PbMoF6 (space group I4/m, #87)
functional: PBEsol
near-Fermi-level density of states (DOS, window half-width ≈ 0.2 eV): 0.982 states/eV per atom
spin polarization P close to the Fermi level: 100 %
highest spin moment of any atom: 1.677 μB
ΔE relative to R-3m: -24.82 meV per atom

In3Al2N3As2 (space group Cm)
functional: AM05
near-Fermi-level density of states (DOS, window half-width ≈ 0.2 eV): 0.069 states/eV per atom

InTe2 (space group C2/m, #12)
functional: LDA
near-Fermi-level density of states (DOS, window half-width ≈ 0.2 eV): 0.356 states/eV per atom

Ba2Au5BiSb2 (space group P-4m2, #115)
functional: PBEsol
near-Fermi-level density of states (DOS, window half-width ≈ 0.2 eV): 0.413 states/eV per atom